- clean ruthenium (0001) versus OH-terminated amorphous Al₂O₃ (7.2 OH/nm²), initial uptake of tricarbonyl(trimethylenemethane)ruthenium after the inhibitor aniline (100 Pa; a full layer wherever it stays), precursor at 10 Pa: transition-state theory on optB88-vdW//r²SCAN+rVV10 (no better than guessing on published processes) (remark: r2SCAN+rVV10 missed its lab check on sticking probabilities; first steps on ideal surfaces, not a film's selectivity; one patch of a glass that a learned potential made; the limits are for a further step that takes 1 s or no time; the slab has a lower form; this approach missed its lab check on selectivity; uptake on Ru(0001) may be too high) lower estimate of log10 of the relative uptake rate, Ru(0001) vs. Al₂O₃, at T = 150 °C 6.6, upper bound for the uptake rate on Ru(0001) relative to that on Al₂O₃, as log10, at 150 °C 9.9
- monoclinic HfO₂ [P2₁/c], Hf vacancy, net spin 1 μB at charge -1 and 0 μB at charge -2, in a metastable form at charge -1: HSE06 (remark: one charge is never the lowest (negative U); the host also self-traps holes; from an extrapolated curve; such barriers missed their lab check, and real ones can be far lower) classical hole capture barrier at charge -2 from the configuration coordinate diagram 0.06 eV
- step from cyclo[CH(O)CH₂CH₂CHCHCH]* and O* (initial state) to cyclo[CCHCH(O)CH₂CH₂CH]* and OH* (final state) on the Ru(0001) facet: harmonic transition-state theory on rev-vdW-DF2 (remark: this method missed its lab check on barriers) log10 of the forward rate coefficient in s⁻¹ per surface site at 200 °C, for unit coverages of the reactants -3.1, log10 of the forward rate coefficient in s⁻¹ per surface site at 300 °C, for unit coverages of the reactants -0.2, log10 of the forward rate coefficient in s⁻¹ per surface site at 400 °C, for unit coverages of the reactants 1.8, log10 of the reverse rate coefficient in s⁻¹ per surface site at 300 °C, for unit coverages of the reacting species 5.8
- LaNiSn₂ [Cmcm], r2SCAN structure, axes a < c < b: PBEsol specific Sharvin conductance, (001) plane 0.457 ×10¹⁵ S/m², specific Sharvin conductance, (100) plane 0.433 ×10¹⁵ S/m², specific Sharvin conductance, (010) plane 0.340 ×10¹⁵ S/m², specific Sharvin conductance, (110) plane 0.432 ×10¹⁵ S/m², specific Sharvin conductance, (101) plane 0.439 ×10¹⁵ S/m², specific Sharvin conductance, (011) plane 0.455 ×10¹⁵ S/m²
- Hf₂Ge [I4/mcm], r2SCAN structure: PBEsol ρλ along the a axis at constant λ 29.5 ×10⁻¹⁶ Ω m², (ρ₀λ)_c, constant mean free path 10.5 ×10⁻¹⁶ Ω m², resistivity × mean free path (constant MFP, based on direction-averaged conductivity) 18.4 ×10⁻¹⁶ Ω m²
- Si2N2O [Cmc21], F on O's site next to a vacancy of O, charge +1, C1 but nearly Cs symmetry, atom: the defect's F, with 2 Si as neighbours: PBEsol at r²SCAN's lattice highest local vibrational mode (LVM) frequency with only this atom allowed to move 456 1/cm
- reaction CoCp(CO)2* + H* → Co(CO)2* + CpH* on Co/Si-terminated CoSi2(110): harmonic transition-state theory on optB88-vdW//rev-vdW-DF2 (remark: the same calculation in rev-vdW-DF2 missed its lab check on barriers; the saddle is only one stage's, and another may be higher; DFT didn't follow the whole path) log10 of the forward rate coefficient in s⁻¹ per surface site at 200 °C, for unit coverages of the reactants 5.8, log10 of the forward rate coefficient in s⁻¹ per surface site at 300 °C, for unit coverages of the reactants 7.2, log10 of the forward rate coefficient in s⁻¹ per surface site at 400 °C, for unit coverages of the reactants 8.1, log10 of the reverse rate coefficient in s⁻¹ per surface site at 300 °C, for unit coverages of the reacting species 1.2
- Zr₂Si [I4/mcm], Si self-interstitial: LAK + defect scattering theory (remark: not checked against measurements) Tr(Δρ0)/(3c) (c → 0) 36.2 μΩ cm per at.%
- L12 Pt3In [Pm-3m], r2SCAN structure: r²SCAN + Boltzmann transport with a constant mean free path (remark: this method missed its lab check) ordinary RH at 295 K (low-field limit, negative if electron-like) 2.48 ×10⁻¹⁰ m³/C
- Mo₅Si₃ [I4/mcm], 0.2 at.% excess Si: PBEsol + transition-state theory with r²SCAN vibrations (remark: the same calculation in r2SCAN missed its lab check on diffusion in compounds; a lower path may exist) Ea of Mo net-transport diffusivity (not tracer) at 300 °C, ∥ c 2.69 eV, log10 D_Mo (cm²/s) at 100 °C, ∥ c, net transport, not tracer -39.3, log10 D_Mo (cm²/s) at 300 °C, ∥ c, net transport, not tracer -26.7, log10 D_Mo (cm²/s) at 400 °C, ∥ c, net transport, not tracer -23.2
- untwisted (0°) bilayer of PtSe₂ atop ZrS₂ with the stacking sequence AbC AbC, sites lettered from the bottom, anions in capitals, strained to a common lattice: r²SCAN+rVV10 (remark: not checked against measurements) vertical separation between the closest atomic planes of neighboring layers 3.002 Å, potential step ΔV (upper minus lower vacuum) 8.4 mV, interlayer shear mode frequency in the rigid-layer approximation 18.9 1/cm, rigid-layer breathing mode frequency 32.1 1/cm, interlayer electron transfer (bottom to top) -0.27 ×10¹² cm⁻²
- amorphous indium-gallium oxide (1:1 In:Ga), Ga atom (with a share of the trapped electrons; neighbours O at 1.86, 1.87 and 1.94 Å; nearest metal In at 2.53 Å; 2.6 Å from the defect) at interstitial H (charge -1; as a hydroxyl; nearest metals Ga at 2.6 Å, In at 2.6 Å, In at 2.6 Å, In at 2.7 Å and In at 3.2 Å): r2SCAN (remark: such values missed their lab check; a learned potential made the glass; it may ionize in a larger cell; metals trap two of the electrons, and in HSE06 such forms are almost never as stable as charge +1) C_Q(⁷¹Ga) 20.4 MHz, electric-field-gradient (EFG) asymmetry η 0.58
- trigonal YOF, interstitial As atom: r2SCAN (remark: the guest may have taken a host atom's site) Bader charge of the As atom in charge state +5 2.82 e, Bader charge of the As atom in charge state +3 1.80 e, Bader charge of the As atom in charge state -3 -1.66 e
- aqueous conversion of [CrF(OH)3(H2O)2]⁻ (octahedral, quartet) to [CrF(OH)3(H2O)]⁻ (square pyramidal, quartet), balanced by liquid water: r²SCAN-D4/SMD//B3LYP-D4 with no outer waters (remark: not checked against measurements) ΔG° at 25 °C 19.3 kJ/mol
- gas-phase reaction ZnCl2(NH3) → ZnCl2 + NH3: a collision-limit estimate on ωB97M-V//PBE0-D3(BJ) (remark: not checked against measurements) log10 of an upper bound on the high-pressure rate constant in s⁻¹ at 200 °C 6.1, log10 of an upper bound on the high-pressure rate constant in s⁻¹ at 300 °C 7.7, log10 of an upper bound on the high-pressure rate constant in s⁻¹ at 400 °C 8.8
- interstitial O in amorphous In-Ga-Zn oxide (In:Ga:Zn = 10:1:1), at a site where it rests at charge 0 as a peroxide ion, with O bonded to In at 2.23 Å, In at 2.25 Å, and O bonded to Zn at 1.97 Å, In at 2.26 Å, In at 2.41 Å: HSE06 (relaxed in HSE06) (remark: a learned potential made the glass; not checked against measurements, and a related check on crystals missed; one site in one model) transition level ε(−/0) measured down from the CBM 0.19 eV, transition level ε(2−/−) measured down from the CBM 0.65 eV, transition level ε(2−/0) measured from the VBM 1.73 eV, transition level ε(−/0) measured from the VBM 1.96 eV, transition level ε(2−/−) measured from the VBM 1.50 eV
- mixed H/I-terminated Ge(111), made from the one-H-per-top-Ge-atom surface by replacing 0.8 H per nm² with I, 1.25 nm² cell: r²SCAN+rVV10 Q_Bader (mean) of added I bound to 1 Ge -0.37 e, mean length of the I-Ge bonds formed by added I with Ge coordination number 1 2.568 Å
- SiI₂OCH₃ on the Si-terminated (101̄2) surface of NbSi₂: r²SCAN+rVV10//rev-vdW-DF2 (remark: the same calculation in rev-vdW-DF2 missed its lab check; some starts fell apart, so it may be short-lived) formation energy, gas references CH₄, H₂O, SiH₄, HI and H₂ -2.55 eV
- clean a-InGaZnO₄ slab, O atom (in HO2; bonded to O, and to Zn of the surface; accepting an H bond from O) of reacted H2O2 (split into HO2 (on Zn) and H (on O)), coverage 0.86 per nm²: HSE06 ΔSCF on r²SCAN+rVV10 geometries (remark: not checked against measurements; one small patch, and a learned potential made the glass; other products may be lower; less sure, as electrons probably drifted into a level that the hole pulls down) chemical shift ΔEb of the O 1s photoelectron line, referred to O attached to H and a second O in gas-phase H₂O₂ -2.55 eV
- otherwise hydrogen-covered silicon (110) face, band of the bend of SiH bonded to three Si (the lower in wavenumber of 2 such; one mode per cell) at the reacting site before the step SiH3CH3(g) → SiH2CH3* + H* (at two bonded surface atoms (bare Si and bare Si)), 1.3 nm² cell: r²SCAN+rVV10 harmonic normal-mode frequency 588 1/cm, harmonic frequency with H replaced by D 431 1/cm
- step in which adsorbed Mo(CH₂CHCHCH₂)₂ and adsorbed O react to give adsorbed Mo(CH₂CHCHCH₂) and adsorbed CH₂CHCH(CH₂)O on Mo(110): harmonic transition-state theory on RPBE//rev-vdW-DF2 (remark: a lower path, on which other bonds change too, may exist; the barrier may be too low, as DFT didn't follow the whole path; the barrier may be far too high, as the path may not begin at the reactant's lowest pose) log10 of the forward rate coefficient in s⁻¹ per surface site at 200 °C, for unit coverages of the reactants -15.6, log10 of the forward rate coefficient in s⁻¹ per surface site at 300 °C, for unit coverages of the reactants -10.5, log10 of the forward rate coefficient in s⁻¹ per surface site at 400 °C, for unit coverages of the reactants -6.9, log10 of the reverse rate coefficient in s⁻¹ per surface site at 300 °C, for unit coverages of the reacting species 6.0
- Sn(OH)₃(NHSn(OH)₃) → Sn(OH)₃(OP(O)(OH)₂) step in water (H₃PO₄ consumed, Sn(OH)₃(NH₂) produced), undissociated molecules at 1 mol/L in pure water, no explicit solvent: ωB97M-V/C-PCM//B3LYP-D4 (remark: checked against only a few measurements) Gibbs free energy of reaction at 25 °C -17.2 kJ/mol
- isolated Cu⁰–Sn⁰ atom pair, lowest electronic state found, classical scattering by the repulsive part of the potential, by centre-of-mass energy: scalar-relativistic CCSD(T) (remark: not checked against measurements) momentum-transfer cross section at 100 eV 4.35 Å², momentum-transfer cross section at 300 eV 2.82 Å²
- Zn/Si co-substituted wurtzite AlN with cation-site fractions of 8.33% Zn and 8.33% Si, (0001) film at +2% biaxial strain, one quasi-random Al40Zn4Si4N48 cell: r2SCAN (remark: not checked against measurements) κ⊥ (static, perpendicular to c, fixed strain) 8.60, static dielectric constant parallel to c at constant strain, ε∥^S 9.96
- adsorbate-free W(110), N atom (bonded to O, and to 3 W of the surface) of intact adsorbed NO, coverage 0.88 per nm²: r²SCAN on r²SCAN+rVV10 geometries (remark: at best metastable, as a reacted form is lower) net Bader charge of the nitrogen atom in the ground state -0.80 e, net Bader charge of the core-ionized nitrogen atom, core-hole charge included -0.80 e, Bader electrons gained by the adsorbate upon core-hole creation (overestimates the charge transfer) 0.84
- Cu2O [Pn-3m], Mn on Cu's site: r²SCAN with HSE06 band edges (remark: spin-orbit coupling matters here, and is left out; less sure for a partly filled d or f shell; this method missed its lab check) transition level ε(0/+) measured from the VBM 1.41 eV, transition level ε(0/+) measured down from the CBM 0.62 eV
- wurtzite GaN [P6₃mc], Ga-site Ti, charge 0, spin 1/2, about Cs symmetry, nucleus: Ga with 4 N at 1.94 to 1.95 Å, 3.2 Å from the atom with the most spin, mean of 2 alike: r²SCAN on HSE06 geometries (remark: the sign means little, as η is near 1) e²qQ/h for ⁶⁹Ga 2.75 MHz
- amorphous 5:1:6 indium-gallium-zinc oxide, O atom (bonded to 4 In and 1 Ga; to 3 In and 1 Ga without the defect; 3.37 Å from the defect) at interstitial H (charge -1; as H on metal; nearest metals Zn at 1.6 Å, In at 2.0 Å, Zn at 3.0 Å, Ga at 3.1 Å and Zn at 3.2 Å): LAK on r²SCAN geometries (remark: such values missed their lab check; a learned potential made the glass; usually not the lowest form at this charge) oxygen-17 quadrupolar coupling C_Q 2.95 MHz
- gas-phase reaction Zr(SiMe3)4 → Zr(SiMe3)3 + SiMe3: ωB97M(2)//PBE0-D3(BJ) (remark: not checked against measurements) reaction enthalpy for bond cleavage at 298 K 238.3 kJ/mol
- amorphous Al₂O₃ with 7.2 OH/nm², reaction OH* + Hacac → acac* + H2O (Hacac = acetylacetone (enol)), 1.11 nm² cell, gas at 10 Pa: transition-state theory on optB88-vdW//r²SCAN+rVV10 (remark: r2SCAN+rVV10 missed its lab check on sticking probabilities; one patch of a glass that a learned potential made; the slab has a lower form) Ea(from adsorbed state, 250 °C) in the Arrhenius rate law 0.66 eV, base-10 logarithm of the unimolecular rate constant from the adsorbed state in s⁻¹ at 250 °C 6.7, log10 of the probability of reaction per gas-surface collision at 250 °C -0.2
- gas-phase reaction Te(SiMe3)Cl → TeCl + SiMe3: ωB97M-V//PBE0-D3(BJ) (remark: spin-orbit coupling is treated only roughly) reaction enthalpy for bond cleavage at 298 K 278.3 kJ/mol, reaction free energy at 298 K and 1 bar 232 kJ/mol, reaction free energy at 500 K and 1 bar 199 kJ/mol, reaction free energy at 700 K and 1 bar 166 kJ/mol
- free-standing (100) slab of antipolar orthorhombic (Pbca) Hf₀.₅Zr₀.₅O₂ with 6 cation layers, indexed on a 10.0 × 5.2 × 5.1 Å cell, Hf and Zr in alternate planes, in-plane lattice relaxed, with areas as cut, bare: r²SCAN+rVV10 (remark: the same calculation in HSE06 missed its lab check; the k-mesh can miss a band edge) ionization energy from the bulk VBM averaged over both surfaces 7.94 eV